Calculated properties

Formula  Space group  Case  Functional  Remark  Result
Ag at the coincidence interface of Ir(111) with Si-terminated 3C-SiC(111)  -  one solute atom per 0.77 nm², matched at 4:3 surface cells, rotated by 30°, SiC strained by 1.9% and 1.9%  DFT (r2SCAN)  not checked against measurements; an idealized interface, with no sites tried inside the SiC  segregation energy at the most stable site, relative to a substitutional site in bulk Ir (negative = favorable segregation) -0.81 eV
monoclinic Ga2O3  -  iron–zinc complex (Fe_Ga–Zn_Ga), charge -1, spin 5/2, on the Ga site with 4 O at a mean 1.84 Å and the Ga site with 6 O at a mean 2.00 Å, about C1 symmetry, nucleus: O with 2 Ga at 1.84 to 1.94 Å and 1 Fe at 1.97 Å, 1.97 Å from the atom with the most spin  hybrid DFT (HSE06)  -  ¹⁷O Fermi contact term -12.9 MHz; A_dip(¹⁷O) (A∥ = A_iso + 2A_dip) -2.51 MHz; ¹⁷O C_Q 4.35 MHz; asymmetry parameter of the electric-field-gradient (EFG) tensor 0.68; net unpaired spin inside the atomic Voronoi polyhedron 0.129 electrons; s contribution to the site's PAW-sphere spin magnetisation 0.008 electrons
CH3CH(CH3)NH2 adsorbed on the Al/Cu-terminated (101) surface of θ-CuAl2  -  -  detailed balance with unit sticking on RPBE//rev-vdW-DF2  the same calculation in rev-vdW-DF2 missed its lab check on binding energies  log10 of the thermal desorption rate constant k_des in s⁻¹ at 200 °C 12.4; log10 of the thermal desorption rate constant k_des in s⁻¹ at 300 °C 13.1; log10 of the thermal desorption rate constant k_des in s⁻¹ at 400 °C 13.6
interstitial H in a non-crystalline In-Sn-Zn mixed oxide (In:Sn:Zn = 1:1:1 by moles of metal)  -  in charge state +1, bonded as H–O(Sn)(In)2 with O–Sn 2.15 Å and O–In 2.22, 2.32 Å, next O 1.56 Å from H  DFT (r2SCAN)  a learned potential made the glass; this method's wavenumbers just missed their lab check  O-H stretching mode frequency (harmonic) 2707 cm^-1; bond length d(O-H) 1.016 Å; QTAIM charge of H 0.62 e
gaseous PtCl2(CO)  -  name: carbonyldichloroplatinum  binary-encounter-Bethe (BEB) theory on G0W0 levels//ωB97X-D3(BJ)  not checked against measurements  electron-impact TICS at 70 eV 15.6 Å²; electron-impact TICS at 100 eV 15.3 Å²; electron-impact TICS at 200 eV 12.3 Å²; electron-impact TICS at 500 eV 7.30 Å²; electron-impact TICS at 1000 eV 4.45 Å²
cerium-doped HfO2 in the polar Pca2_1 phase, Ce on 12.5% of cation sites  -  ε = -2% (biaxial), (111) film, Hf28Ce4O64 SQS supercell, uniform P reversal, spacer and polar layers trading places  DFT (LDA)  not checked against measurements  polarization switching barrier 34.7 meV per formula unit; energy difference between the reversed and initial states at fixed dopant positions 7.6 meV per formula unit; P_s along c (ΔP/2) 52.0 μC cm⁻²
(2×2) reconstruction of clean GaAs(111)A  -  reaction GaCl3(g) → GaCl2* + Cl* (dissociative adsorption; GaCl2 goes to the As atom and Cl to the Ga atom) at two bonded surface atoms (bare Ga and bare As), 1.66 nm² surface cell  HSE06-D3(BJ)//r²SCAN+rVV10  r2SCAN+rVV10 missed its lab check on barriers  E_a from the adsorbed state 0.09 eV; transition state energy with respect to the isolated reactants -1.93 eV
indium gallium oxide (amorphous, 1 In per 1 Ga)  -  O atom (bonded to 1 In and 2 Ga; to 1 In and 3 Ga without the defect; 2.12 Å from the defect) at an O vacancy (charge +2; the missing O was bonded to 2 In and 1 Ga; nearest metals In at 1.9 Å, In at 2.3 Å, Ga at 2.6 Å, Ga at 3.1 Å and In at 3.2 Å)  LAK on r²SCAN geometries  such values missed their lab check; a learned potential made the glass  electric quadrupole coupling constant C_Q of the O-17 nucleus 4.97 MHz
gas-phase reaction Hf(CH3)2Cp2 + HOSiH2OSiH2OH → Hf(OSiH2OSiH2OH)(CH3)Cp2 + CH4  -  path: direct proton transfer from the second OH; second reactant: a molecular model of a pair of neighbouring silanols; surface modeled: silica  transition-state theory with Eckart tunneling on r²SCAN-D4//ωB97X-D3(BJ)  not checked against measurements  base-10 logarithm of the limiting high-pressure rate constant k_∞ in cm³ molecule⁻¹ s⁻¹ at 100 °C -18.0; base-10 logarithm of the limiting high-pressure rate constant k_∞ in cm³ molecule⁻¹ s⁻¹ at 200 °C -17.9; base-10 logarithm of the limiting high-pressure rate constant k_∞ in cm³ molecule⁻¹ s⁻¹ at 300 °C -17.9; base-10 logarithm of the limiting high-pressure rate constant k_∞ in cm³ molecule⁻¹ s⁻¹ at 400 °C -17.8
unmodified GaN (10-10) surface  -  ordered monolayer of the thiol C12H10S (R-SH → RS* + H*, R = biphenyl-4-yl, H* on a surface anion)  BEEF-vdW on rev-vdW-DF2 geometries  not checked against measurements; a small difference, which magnifies errors  differential reaction energy per molecule from 2.43 to 3.04 molecules/nm² (negative = favorable) -3.3 eV; differential reaction energy per molecule from 3.04 to 4.06 molecules/nm² (negative = favorable) -2.5 eV
amorphous Ga-Zn oxide (Ga:Zn = 1:5)  -  Ga atom (bonded to 4 O; 3.51 Å from the defect) at an O vacancy holding one H (charge -1; as H on metal; the missing O was bonded to 4 Zn; nearest metals Zn at 1.9 Å, Zn at 2.0 Å, Zn at 2.1 Å, Zn at 2.2 Å and Zn at 3.4 Å)  HSE06 on r²SCAN geometries  such values missed their lab check; a learned potential made the glass; it may ionize in a larger cell; metals trap two of the electrons, and in HSE06 such forms are almost never as stable as charge +1; the sign means little, as η is near 1  NQCC C_Q for Ga-71 -12.2 MHz
surface reaction NiCl2* → NiCl* + Cl* over Si-terminated NiSi2(111) with a preadsorbed Cl density of 8.7 per nm²  -  surface cell area 1.15 nm²  harmonic transition-state theory on r²SCAN+rVV10//rev-vdW-DF2  the same calculation in rev-vdW-DF2 missed its lab check on clean surfaces' barriers; the surface itself rearranges; the layer rearranges into a higher form than its reference, and a lower one may exist; the saddle has no imaginary mode on a rigid slab  log10 k_b (s⁻¹ per site, unit coverages) at 300 °C 4.0
HCOOH* → HCOO* + H* on Rh(111) precovered with 1.3 hfac nm⁻²  -  1.57 nm² cell, hfac: hexafluoroacetylacetonate  optB88-vdW//rev-vdW-DF2  not checked against measurements  energy change of the surface reaction, each species adsorbed on its own -0.55 eV
free-standing Hf0.5Zr0.5O2 slab (parent phase: monoclinic P21/c, orientation: (-111), cation layers: 6)  -  Hf and Zr in alternate planes, with 2 H2O taken up on each face, doped with 2 N for O and 1 O vacancy per 44 Å² cell, dopants in the middle layers  r²SCAN+rVV10  not checked against measurements; sensitive to the arrangement of H; the k-mesh can miss a band edge  ionization potential, face with the higher vacuum level before doping 6.54 eV; surface ionization energy, face with the lower undoped-film vacuum level 6.25 eV; χ, face with the higher vacuum level pre-doping 3.06 eV; electron affinity at the face with the lower vacuum level before doping 2.77 eV; theoretical band gap (counting any surface states) 3.48 eV
amorphous InGaZnO4 with a surface OH density of 6.9 nm⁻²  -  band of the antisymmetric W-F stretch of F bonded to W (mixed with the Ga-O stretch of OH bonded to Ga and In; 2 modes per cell) at the reacting site after the step O-H* + O-WF5* → (O)2WF4* + HF (earlier: WF6 binds at O-H and loses F as HF), cell area 1.2 nm²  r²SCAN+rVV10  such values missed their lab check in r2SCAN+rVV10; one small patch, and a learned potential made the glass; the product may have lower forms  harmonic vibrational frequency (intensity-weighted average) 554 cm^-1; harmonic band position after H → D exchange 561 cm^-1
crystalline InGaZnO4 (R3m) at a substitutional Mn doping level of 1.4×10²¹/cm³ (In-site fraction 11.1%)  -  crystal with separate Ga and Zn layers, neutral dopants in a periodic supercell, undoped r2SCAN lattice parameters, without SOC  LAK on r²SCAN geometries  not checked against measurements  M_tot per dopant 4 μB; magnetic moment of the manganese atom 3.79 μB; magnetic moment on the neighbours of Mn 0.03 μB
rhombohedral YOF  -  bismuth substituting for yttrium (Bi_Y)  r²SCAN with HSE06 band edges  -  E_ZPL (electron capture, initial charge +1) 5.31 eV; d_FC (electron capture, initial charge state +1) 1.04 eV; avg. phonon energy (e⁻ capture at q = +1) 64 meV; lower bound on the Huang–Rhys factor S for electron capture in charge state +1 16.4; classical energy barrier to non-radiative electron capture by the defect in charge state +1 4.34 eV; 300 K emission peak width (FWHM) for capture of a CBM electron by the +1 charge state 0.66 eV
Al0.25Ga0.75N grown pseudomorphically on GaN(0001)  -  Al atom (bonded to 3 N at 1.88 to 1.90 Å; 1.9 Å from the defect's centre; 3.6 Å into the Al0.25Ga0.75N from the interface at the N face (000-1) of GaN) at an N vacancy (charge 0; spin moment 1 μB; 4.1 Å into the Al0.25Ga0.75N from the interface at the N face (000-1) of GaN) in a stack  r²SCAN ΔSCF on HSE06 geometries  atoms' shifts narrowly missed their lab check; one small model of the interface; the alloy is an ordered stand-in; the mean of any spin-split line; includes a move of the unpaired electrons, which photoemission may not show; the frozen core made Al's shifts 12% off in test molecules  Al 2p CLS vs. the mean BE in the defect-free Al0.25Ga0.75N interior -0.03 eV
non-polar orthorhombic (Pbcn) ZrO2 with Se on 6.25% of the anion sites  -  stress-free, Zr32O60Se4 cell  HSE06 on r²SCAN+rVV10 geometries  not checked against measurements  theoretical band gap (counting any defect levels) 3.74 eV
WCl5(g) + 5/2 CH3CH2OH(g) → W(s) + 5/2 CH3CHO(g) + 5 HCl(g)  -  -  RPBE//rev-vdW-DF2  this method missed its lab check, putting depositions too far uphill  reaction energy (electronic) 2.47 eV; reaction Gibbs energy at 200 °C with all gaseous species at partial pressures of 1 bar -0.81 eV; reaction Gibbs energy at 300 °C with all gaseous species at partial pressures of 1 bar -1.35 eV; reaction Gibbs energy at 400 °C with all gaseous species at partial pressures of 1 bar -1.90 eV
cleavage of the Ge–Ge bond in the Ge cluster model Ge(OH)F2-GeH3 by aqueous HF2⁻  -  3 additional explicit water molecules, 1 M etchant, associative mechanism  ωB97M-V/C-PCM//B3LYP-D4  this method missed its lab check  G(TS4) − G(separated reactants) at 25 °C (TS4 involving 2 H transfers) 115.8 kJ mol⁻¹; ΔG(separated reactants → product complex) at 25 °C -20.0 kJ mol⁻¹
2H-WSe2 (P63/mmc) with Cl on 1.56% of the Se sites (5.0×10²⁰ cm⁻³)  -  bulk layered crystal, periodic array of neutral dopants, at the undoped r2SCAN+rVV10 lattice, no spin-orbit coupling  r²SCAN on r²SCAN+rVV10 geometries  the same calculation in HSE06 missed its lab check  theoretical band-gap change ΔE_g for jellium electron doping of the pure host to the same carrier concentration -0.002 eV; m*_opt (undoped host + jellium, same electron concentration) 0.561 m0; bare free-carrier plasmon energy of the impurity-free host with the same number of added electrons in jellium 1.11 eV
CdTe  -  fluorine substituting for tellurium (F_Te), charge -1, atom: Te with 4 Cd at 2.81 to 2.99 Å, 4.6 Å from the defect  r²SCAN ΔSCF  such values missed their lab check, which had only other elements  ΔBE(Te 3d) vs. defect-free bulk -0.47 eV; initial-state Te 3d binding-energy shift with respect to the pristine crystal -0.43 eV; final-state term of the Te 3d CLS (referenced to the defect-free bulk) -0.04 eV
(0001) surface of AlN, hydrogen-terminated away from the reaction site  -  reaction H2(g) + C2H5* → H* + C2H6(g) (exchange with a surface group; the molecule's H atom bonds to the surface group's C atom, and the rest of the molecule stays on the surface) at a surface Al atom, H-covered to 0.75 monolayer, next to an H-covered Al, 1.00 nm² periodic surface cell  transition-state theory on ωB97M-V//r²SCAN+rVV10  not checked against measurements; a higher saddle may lie on the way  log10 of the reaction rate per free site in s⁻¹ from the gas at 1 Torr and 1100 °C 1.4; log10 of the reaction rate per free site in s⁻¹ from the gas at 1 Torr and 1350 °C 1.9; log10 of the reaction rate per free site in s⁻¹ from the gas at 1 Torr and 1600 °C 2.2
one additional Ge atom in an H-free amorphous SiOC network with 9% C  -  net charge 0, mean of per-cell minimum-energy sites  DFT (r2SCAN)  the glass is a bond-switching model  Bader effective charge of Ge, positive for electron loss 0.94 e; total spin magnetic moment 0.0 μB
MoP  No. 187  freestanding 1.13 nm thick membrane with (11-20) surface orientation, made, slab of 7 atomic layers, ordered N adlayer (5.6 atoms/nm²) on the top surface, 300 K, transport along [0001]  PBEsol on rescaled r²SCAN geometries  not checked against measurements; functionals differ widely on its moments  width-normalized ballistic conductance 7.05 G₀/nm; conductance per unit cross-section in the ballistic limit 0.486 ×10¹⁵ S/m²; bulk-normalized ballistic conductance per area 0.640; ratio of electrical conductivity to that of the bulk for a common constant relaxation time 0.234
bare m-HfO2(-111) surface  -  C atom (bonded to 3 H and C; 3.8 Å above the adsorbate-free surface's top heavy atom; one of 2 alike) of intact adsorbed SiH3(NiPr2), surface coverage 0.76 nm⁻²  HSE06 ΔSCF on r²SCAN+rVV10 geometries  not checked against measurements; at best metastable, as a reacted form is lower  C 1s XPS chemical shift referenced to the C atom bonded to C and 3 H in the free SiH3(NiPr2) molecule -0.60 eV
nitrogen substituted on the oxygen site at the 180° domain wall on (010) in ferroelectric Pca2_1 HfO2  -  with the tetragonal pattern reversed and the polar layers in register, which is locally Pbca, at -2% biaxial strain across the polar axis, charge -1, defect at (0.25, 0.75, 0.25) of the non-polar parent's cell, 3-fold O site, one defect per 52 Å² of wall, wall moving with oxygen crossing the cation plane  r²SCAN+rVV10  not checked against measurements  clean-wall barrier for an equal wall area 0.739 eV
O vacancy with added 2 H near the interface of SiO2 on Si(001) (model 2)  -  a-SiO2 side of interface 1, d = 1.4 Å  hybrid DFT (HSE06)  one site in one model; not checked against measurements  binding energy (positive if bound) relative to 2 separate atoms of interstitial H 5.3 Å into the amorphous SiO2 (Fermi level at the VBM of Si) 2.27 eV; binding energy (positive if bound) relative to 2 separate atoms of interstitial H 5.3 Å into the amorphous SiO2 (Fermi level at mid-gap of Si) 3.39 eV; binding energy (positive if bound) relative to 2 separate atoms of interstitial H 5.3 Å into the amorphous SiO2 (Fermi level at the CBM of Si) 3.65 eV
O interstitial near the HfO2/GaN(0001) interface  -  0.3 Å into the GaN from interface 1, the Ga face, (0001), of GaN against HfO2, bonded to 1 Ga + 1 N at charge 0, bonded to 1 Ga + 2 Hf at charge -2  hybrid DFT (HSE06)  one site in one model; the defect moves or rebonds away from this site; its depth differs with its charge; this method missed its lab check  U_eff = E(q+1) + E(q−1) − 2E(q) at q = -1 -1.34 eV
bilayer of GaSe-type Ga2SSe (S-Ga-Ga-Se from the bottom) on H-MoTe2 sliding from AbA BaaB to AbA CbbC stacking  -  anion positions in capital letters, lowest plane first, strained to remove the lattice mismatch  r²SCAN+rVV10  not checked against measurements  interlayer binding energy (in AbA BaaB stacking) 17.57 meV/Å²; sliding barrier (out of AbA BaaB stacking) 19.72 meV per unit cell; sliding barrier per area (out of AbA BaaB stacking) 1.757 meV/Å²; sliding barrier (out of AbA CbbC stacking) 8.56 meV per unit cell
gas-phase conversion of W(CH3)5F to W(CH3)4F2 via protonolysis by HF with release of CH4  -  -  PW6B95-D3(BJ)//ωB97X-D3(BJ)  the same calculation in ωB97M-V missed its lab check on transition metals' reaction enthalpies  enthalpy of reaction at 298 K -158.0 kJ mol⁻¹